gaseous TiC9ClH21O3 in the saturated vapor over solid Ti2(OiPr)6Cl2 (molecular crystal, space group P43212, 4 formula units per primitive cell) was studied in rev-vdW-DF2 (remark: this method missed its lab check on differences between like compounds; melting and decomposition are ignored; this method overstates metal-organics' vapor pressures, on average over tenfold; a very soft mode may overstate the entropy and pressure; this functional's sublimation energies depend on the pseudopotentials), where its vapour-phase mole fraction at the temperature where the vapour pressure reaches 1 Torr equals 1.

gaseous CuC7H12N3 in the saturated vapor over solid Cu2(C7H12N3)2 (C7H12N3 has SMILES C1CN=C2[N-]CCCN2C1) (molecular crystal, space group P21/c, 2 formula units per primitive cell) was studied in r²SCAN+rVV10//rev-vdW-DF2 (remark: the same calculation in rev-vdW-DF2 missed its lab check on differences between like compounds; melting and decomposition are ignored; a very soft mode may overstate the entropy and pressure), where its vapour-phase mole fraction at the temperature where the vapour pressure reaches 1 Torr equals 1.8e-13.

gaseous Cu2(C9H19N2O)2 in the saturated vapor over solid Cu2(C9H19N2O)2 (C9H19N2O has SMILES CCOC(=NC(C)C)[N-]C(C)C) (molecular crystal, space group P21/c, 2 formula units per primitive cell) was studied in rev-vdW-DF2 (remark: this method missed its lab check on differences between like compounds; melting and decomposition are ignored; this method overstates metal-organics' vapor pressures, on average over tenfold; a very soft mode may overstate the entropy and pressure; this functional's sublimation energies depend on the pseudopotentials), where its vapour-phase mole fraction at the temperature where the vapour pressure reaches 1 Torr equals 1.

Within r²SCAN-D4//rev-vdW-DF2, gaseous Ga2(C8H18As)2(Et)4 in the saturated vapor over solid Ga2(C8H18As)2(Et)4 (C8H18As has SMILES CC(C)(C)[As-]C(C)(C)C) (hypothetical molecular crystal, P2/c, primitive cell containing 2 f.u., structure prototype: the In analog) (remark: the same calculation in rev-vdW-DF2 missed its lab check on differences between like compounds; melting and decomposition are ignored; this method overstates metal-organics' vapor pressures, on average over tenfold) is found to have a vapour-phase mole fraction at the temperature where the vapour pressure reaches 1 Torr of 0.99.

gaseous Zr2(C8H13O3)2(OiPr)6 in the saturated vapor over solid Zr2(C8H13O3)2(OiPr)6 (C8H13O3 has SMILES CC([O-])=CC(=O)OC(C)(C)C) (molecular crystal, space group P-1, 2 formula units per primitive cell) was studied in r²SCAN+rVV10//rev-vdW-DF2 (remark: the same calculation in rev-vdW-DF2 missed its lab check on differences between like compounds; melting and decomposition are ignored; a very soft mode may overstate the entropy and pressure), where its vapour-phase mole fraction at the temperature where the vapour pressure reaches 1 Torr equals 0.54.

Within r²SCAN+rVV10//rev-vdW-DF2, gaseous NbCl5 in the saturated vapor over solid Nb2Cl10 (crystalline molecular solid, P21/c symmetry, primitive-cell Z = 2) (remark: the same calculation in rev-vdW-DF2 missed its lab check on differences between like compounds; melting and decomposition are ignored) is found to have a vapour-phase mole fraction at the temperature where the vapour pressure reaches 1 Torr of 1.

Within PBE0-D4//rev-vdW-DF2, gaseous Ga2(C4H7O3)2(Me)4 in the saturated vapor over solid Ga2(C4H7O3)2(Me)4 (C4H7O3 has SMILES COC(=O)C(C)[O-]) (crystalline molecular solid, P21/c symmetry, primitive-cell Z = 2) (remark: the same calculation in rev-vdW-DF2 missed its lab check on differences between like compounds; melting and decomposition are ignored; this method overstates metal-organics' vapor pressures, on average over tenfold) is found to have a vapour-phase mole fraction at the temperature where the vapour pressure reaches 1 Torr of 0.96.

Within rev-vdW-DF2, gaseous Zn2Cl4 in the saturated vapor over solid ZnCl2 (framework structure, space group I-42d, 2 formula units per primitive cell) (remark: this method missed its lab check on differences between like compounds; melting and decomposition are ignored; this functional's sublimation energies depend on the pseudopotentials) is found to have a vapour-phase mole fraction at the temperature where the vapour pressure reaches 1 Torr of 0.0028.

Within r²SCAN-D4//rev-vdW-DF2, gaseous ZrC20H40O5 in the saturated vapor over solid Zr2(thd)2(OiPr)6 (molecular crystal, space group P-1, 1 formula unit per primitive cell, an ordered model of a disordered crystal) (remark: the same calculation in rev-vdW-DF2 missed its lab check on differences between like compounds; melting and decomposition are ignored; this method overstates metal-organics' vapor pressures, on average over tenfold; a very soft mode may overstate the entropy and pressure) is found to have a vapour-phase mole fraction at the temperature where the vapour pressure reaches 1 Torr of 0.22.

Within r²SCAN-D4//rev-vdW-DF2, gaseous Zn2(S2CNEt2)4 in the saturated vapor over solid Zn2(S2CNEt2)4 (molecular crystal, space group P21/c, 2 formula units per primitive cell) (remark: the same calculation in rev-vdW-DF2 missed its lab check on differences between like compounds; melting and decomposition are ignored; this method overstates metal-organics' vapor pressures, on average over tenfold) is found to have a vapour-phase mole fraction at the temperature where the vapour pressure reaches 1 Torr of 9.3e-06.

Within PBE0-D4//rev-vdW-DF2, gaseous Ga2(NiPr2)2H4 in the saturated vapor over solid Ga2(NiPr2)2H4 (hypothetical molecular crystal, C2/c, primitive cell containing 2 f.u., structure prototype: the Al analog) (remark: the same calculation in rev-vdW-DF2 missed its lab check on differences between like compounds; melting and decomposition are ignored; this method overstates metal-organics' vapor pressures, on average over tenfold; a very soft mode may overstate the entropy and pressure) is found to have a vapour-phase mole fraction at the temperature where the vapour pressure reaches 1 Torr of 1.

gaseous Al3(NMe2)3H6 in the saturated vapor over solid Al3(NMe2)3H6 (crystalline molecular solid, P21/c symmetry, primitive-cell Z = 4) was studied in PBE0-D4//rev-vdW-DF2 (remark: the same calculation in rev-vdW-DF2 missed its lab check on differences between like compounds; melting and decomposition are ignored; this method overstates metal-organics' vapor pressures, on average over tenfold), where its vapour-phase mole fraction at the temperature where the vapour pressure reaches 1 Torr equals 1.

gaseous InI3 in the saturated vapor over solid In2I6 (molecular crystal, space group P21/c, 2 formula units per primitive cell, hypothetical packing copied from the Ga analogue) was studied in r²SCAN-D4//rev-vdW-DF2 (remark: the same calculation in rev-vdW-DF2 missed its lab check on differences between like compounds; melting and decomposition are ignored; the real compound may be bridged, and far less volatile), where its vapour-phase mole fraction at the temperature where the vapour pressure reaches 1 Torr equals 0.013.

Within PBE0-D4//rev-vdW-DF2, gaseous RhC22H38N4 in the saturated vapor over solid Rh2(C11H19N2)4 (C11H19N2 has SMILES CC(C)(C)c1cc(C(C)(C)C)[n-]n1) (crystalline molecular solid, C2/c symmetry, primitive-cell Z = 2) (remark: the same calculation in rev-vdW-DF2 missed its lab check on differences between like compounds; melting and decomposition are ignored; this method overstates metal-organics' vapor pressures, on average over tenfold) is found to have a vapour-phase mole fraction at the temperature where the vapour pressure reaches 1 Torr of 5.5e-14.

Within r²SCAN+rVV10//rev-vdW-DF2, gaseous InC9H23N2O in the saturated vapor over solid In2(C7H17N2O)2(Me)4 (C7H17N2O has SMILES CN(C)CC([O-])CN(C)C) (molecular crystal, space group P-1, 1 formula unit per primitive cell, an ordered model of a disordered crystal) (remark: the same calculation in rev-vdW-DF2 missed its lab check on differences between like compounds; melting and decomposition are ignored; a very soft mode may overstate the entropy and pressure) is found to have a vapour-phase mole fraction at the temperature where the vapour pressure reaches 1 Torr of 0.022.

gaseous Al2(C6H11O)2Cl4 in the saturated vapor over solid Al2(C6H11O)2Cl4 (C6H11O has SMILES [O-]C1CCCCC1) (molecular solid crystallizing in P-1, primitive cell containing 1 formula unit) was studied in PBE0-D4//rev-vdW-DF2 (remark: the same calculation in rev-vdW-DF2 missed its lab check on differences between like compounds; melting and decomposition are ignored; this method overstates metal-organics' vapor pressures, on average over tenfold), where its vapour-phase mole fraction at the temperature where the vapour pressure reaches 1 Torr equals 1.

Within r²SCAN-D4//rev-vdW-DF2, gaseous Ta2I10 in the saturated vapor over solid Ta2I10 (1-formula-unit primitive cell of a hypothetical P-1 molecular crystal, packed as in the analogous Nb compound) (remark: the same calculation in rev-vdW-DF2 missed its lab check on differences between like compounds; melting and decomposition are ignored; the crystal's vibrations may need more k-points) is found to have a vapour-phase mole fraction at the temperature where the vapour pressure reaches 1 Torr of 1.7e-06.

gaseous MoCl5 in the saturated vapor over solid Mo2Cl10 (molecular crystal, space group P-1, 1 formula unit per primitive cell) was studied in rev-vdW-DF2 (remark: this method missed its lab check on differences between like compounds; melting and decomposition are ignored; the crystal has an imaginary mode; the crystal's vibrations may need more k-points; the crystal's electronic state is unsure; this functional's sublimation energies depend on the pseudopotentials), where its vapour-phase mole fraction at the temperature where the vapour pressure reaches 1 Torr equals 1.

Within rev-vdW-DF2, gaseous Sn2(OiPr)2Cl2 in the saturated vapor over solid Sn2(OiPr)2Cl2 (crystalline molecular solid, P21/c symmetry, primitive-cell Z = 2) (remark: this method missed its lab check on differences between like compounds; melting and decomposition are ignored; this method overstates metal-organics' vapor pressures, on average over tenfold; the molecule's bonding changes as it leaves the crystal; this functional's sublimation energies depend on the pseudopotentials) is found to have a vapour-phase mole fraction at the temperature where the vapour pressure reaches 1 Torr of 1.

gaseous Ir4F20 in the saturated vapor over solid Ir4F20 (hypothetical molecular crystal, P21/c, primitive cell containing 2 f.u., structure prototype: the Rh analog) was studied in PBE0-D4//rev-vdW-DF2 (remark: the same calculation in rev-vdW-DF2 missed its lab check on differences between like compounds; melting and decomposition are ignored; the crystal's vibrations may need more k-points), where its vapour-phase mole fraction at the temperature where the vapour pressure reaches 1 Torr equals 1.

Within rev-vdW-DF2, gaseous GaC8ClH19N in the saturated vapor over solid Ga2(NEt2)2(tBu)2Cl2 (molecular crystal, space group P-1, 1 formula unit per primitive cell) (remark: this method missed its lab check on differences between like compounds; melting and decomposition are ignored; this method overstates metal-organics' vapor pressures, on average over tenfold; a very soft mode may overstate the entropy and pressure; this functional's sublimation energies depend on the pseudopotentials) is found to have a vapour-phase mole fraction at the temperature where the vapour pressure reaches 1 Torr of 0.018.

gaseous Mo2O2Cl8 in the saturated vapor over solid Mo2O2Cl8 (molecular solid crystallizing in P-1, primitive cell containing 1 formula unit) was studied in r²SCAN-D4//rev-vdW-DF2 (remark: the same calculation in rev-vdW-DF2 missed its lab check on differences between like compounds; melting and decomposition are ignored), where its vapour-phase mole fraction at the temperature where the vapour pressure reaches 1 Torr equals 5.6e-06.

gaseous Al2(NHtBu)2Cl4 in the saturated vapor over solid Al2(NHtBu)2Cl4 (hypothetical molecular crystal, P21/c, primitive cell containing 2 f.u., structure prototype: the Ga analog) was studied in rev-vdW-DF2 (remark: this method missed its lab check on differences between like compounds; melting and decomposition are ignored; this method overstates metal-organics' vapor pressures, on average over tenfold; a very soft mode may overstate the entropy and pressure; this functional's sublimation energies depend on the pseudopotentials), where its vapour-phase mole fraction at the temperature where the vapour pressure reaches 1 Torr equals 1.

gaseous Cu2(C10H17N2)2 in the saturated vapor over solid Cu2(C10H17N2)2 (C10H17N2 has SMILES CC1(C)CC2CC(C)(C)[N-]C2=N1) (4-formula-unit primitive cell of the Pbca molecular solid) was studied in r²SCAN+rVV10//rev-vdW-DF2 (remark: the same calculation in rev-vdW-DF2 missed its lab check on differences between like compounds; melting and decomposition are ignored), where its vapour-phase mole fraction at the temperature where the vapour pressure reaches 1 Torr equals 1.

Within rev-vdW-DF2, gaseous TaC13H31O5 in the saturated vapor over solid Ta2(OiPr)8(OMe)2 (molecular solid crystallizing in P-1, primitive cell containing 1 formula unit) (remark: this method missed its lab check on differences between like compounds; melting and decomposition are ignored; this method overstates metal-organics' vapor pressures, on average over tenfold; a very soft mode may overstate the entropy and pressure; this functional's sublimation energies depend on the pseudopotentials) is found to have a vapour-phase mole fraction at the temperature where the vapour pressure reaches 1 Torr of 0.99.

Within PBE0-D4//rev-vdW-DF2, gaseous Al3(OMe)3Cl6 in the saturated vapor over solid Al3(OMe)3Cl6 (crystalline molecular solid, P21/c symmetry, primitive-cell Z = 4) (remark: the same calculation in rev-vdW-DF2 missed its lab check on differences between like compounds; melting and decomposition are ignored; this method overstates metal-organics' vapor pressures, on average over tenfold) is found to have a vapour-phase mole fraction at the temperature where the vapour pressure reaches 1 Torr of 1.

gaseous In2(C2H6NO)2(Me)4 in the saturated vapor over solid In2(C2H6NO)2(Me)4 (C2H6NO has SMILES CN(C)[O-]) (hypothetical molecular crystal, P21/c, primitive cell containing 2 f.u., structure prototype: the Ga analog) was studied in PBE0-D4//rev-vdW-DF2 (remark: the same calculation in rev-vdW-DF2 missed its lab check on differences between like compounds; melting and decomposition are ignored; this method overstates metal-organics' vapor pressures, on average over tenfold; the real compound may be bridged, and far less volatile), where its vapour-phase mole fraction at the temperature where the vapour pressure reaches 1 Torr equals 1.

Within r²SCAN-D4//rev-vdW-DF2, gaseous Cu(OAc) in the saturated vapor over solid Cu(OAc) (chain structure, space group P21/m, 4 formula units per primitive cell) (remark: the same calculation in rev-vdW-DF2 missed its lab check on differences between like compounds; melting and decomposition are ignored; this method overstates metal-organics' vapor pressures, on average over tenfold; a free molecule has an imaginary mode) is found to have a vapour-phase mole fraction at the temperature where the vapour pressure reaches 1 Torr of 1e-12.

gaseous InC8H18NO in the saturated vapor over solid In2(C6H12NO)2(Me)4 (C6H12NO has SMILES CC([O-])=NC(C)(C)C) (molecular crystal, space group P-1, hypothetical packing copied from the Al analogue) was studied in r²SCAN-D4//rev-vdW-DF2 (remark: the same calculation in rev-vdW-DF2 missed its lab check on differences between like compounds; melting and decomposition are ignored; this method overstates metal-organics' vapor pressures, on average over tenfold), where its vapour-phase mole fraction at the temperature where the vapour pressure reaches 1 Torr equals 0.17.

gaseous Al2(C2H6NO)2(Et)4 in the saturated vapor over solid Al2(C2H6NO)2(Et)4 (C2H6NO has SMILES NCC[O-]) (molecular crystal, space group P21/c, 2 formula units per primitive cell) was studied in PBE0-D4//rev-vdW-DF2 (remark: the same calculation in rev-vdW-DF2 missed its lab check on differences between like compounds; melting and decomposition are ignored; this method overstates metal-organics' vapor pressures, on average over tenfold), where its vapour-phase mole fraction at the temperature where the vapour pressure reaches 1 Torr equals 1.

Within rev-vdW-DF2, gaseous Al2Cl6 in the saturated vapor over solid AlCl3 (layered, space group C2/m, Z = 2 per primitive cell) (remark: this method missed its lab check on differences between like compounds; melting and decomposition are ignored; this functional's sublimation energies depend on the pseudopotentials) is found to have a vapour-phase mole fraction at the temperature where the vapour pressure reaches 1 Torr of 0.99.

gaseous Cd2(S2CNEt2)4 in the saturated vapor over solid Cd2(S2CNEt2)4 (crystalline molecular solid, P21/c symmetry, primitive-cell Z = 2) was studied in PBE0-D4//rev-vdW-DF2 (remark: the same calculation in rev-vdW-DF2 missed its lab check on differences between like compounds; melting and decomposition are ignored; this method overstates metal-organics' vapor pressures, on average over tenfold), where its vapour-phase mole fraction at the temperature where the vapour pressure reaches 1 Torr equals 0.0013.